- Be3Al2C3 (R-3m), (0001) surface: DFT (r2SCAN) ionisation energy 3.6 eV
- CoGa2VTe6 (Pc): r2SCAN+rVV10 total magnetic moment per atom 0.0 Bohr magnetons per atom
- (130) orthorhombic BaCuTiTe3 surface (Cmcm, orthorhombic): DFT-PBEsol E_vac − E_F 3.4 eV
- tetragonal CuMnOSe (P4/nmm, tetragonal): r2SCAN+rVV10 atomic volume 17 Å^3/atom
- monoclinic Ag2MnSe3S (Pc, monoclinic): r2SCAN+rVV10 crystal density 5.75 g/cc, E_hull (compound itself excluded from the hull) 28 meV atom⁻¹, E_coh 3.35 eV atom⁻¹, DOS(E_F) 0.27 per eV per atom
- Mg3PN (R-3c): hybrid DFT (HSE06) theoretical minimum direct energy gap 2.39 eV
- monoclinic GaAlBN3 (P2_1, monoclinic): DFT (r2SCAN) atomic volume 10 Å^3/atom
- trigonal Ti9C2O4 (P-3c1, trigonal): DFT (r2SCAN) bulk elastic modulus 213 GPa
- hexagonal Mn2B (dimanganese boride) (P6_222, hexagonal): DFT (r2SCAN) crystal density 7.29 g/cc, E_hull (compound itself excluded from the hull) 37 meV atom⁻¹, E_coh 4.49 eV atom⁻¹, DOS(E_F) 0.24 per eV per atom [measured: Mn2B (CuAl2 type, I4/mcm): density 7.2 g/cm³ (directly measured, not X-ray, direct density measurement)]
- tetragonal TaNbPd (P4/nmm, tetragonal): DFT (r2SCAN) crystal density 12.44 g/cc, E_hull (compound itself excluded from the hull) -10 meV atom⁻¹, E_coh 6.43 eV atom⁻¹, DOS(E_F) 0.70 per eV per atom
- monoclinic LaWO5 (P2_1/c, monoclinic): r2SCAN+rVV10 enthalpy of formation -2.7 eV atom⁻¹
- hexagonal Al2Mo3N6 (P6_3/mcm, hexagonal): DFT (r2SCAN) crystal density 6.66 g/cc, E_coh 5.77 eV atom⁻¹
- Mn2Si3O8 (P-4): r2SCAN+U total magnetic moment per atom 0.0 Bohr magnetons per atom
- triclinic FeTiO3 (iron(II) titanate) (P-1, triclinic): r2SCAN+U spin-spiral energy gain over the lowest collinear state 0.0 meV per magnetic atom, spin-spiral rotation angle per unit length 0 ° per nm, deviation from collinearity of the nearest mutually rotated spins in the spin spiral 0.00 degrees, fraction of the spin-twist energy cost canceled by competing exchange interactions 25 %
- tetragonal Rb2Ba2OTe2 (I4/mmm, tetragonal): DFT (r2SCAN) modulus of rigidity 13 GPa, tensile modulus 33 GPa
- LaGeNbSe5 (P21): r2SCAN+rVV10 atomic volume 26 Å^3/atom